Calculations on SrAlGa3 [I-4m2] with PBEsol+D3(BJ) (remark: doubtful: it includes the strain energy of another functional's geometry) yield an E_mix (ref. SrAl₄ and SrGa₄, both I4/mmm) of -25.70 meV per atom.